r2SCAN+rVV10 run on GeSe (P3m1), at the lattice parameters of GeS (remark: doubtful: it relaxed to a cell whose proportions differ from the given one's by over 8%) finished: frequency of the lowest Γ-point optical mode (negative values denote imaginary frequencies) = 200.8 cm⁻¹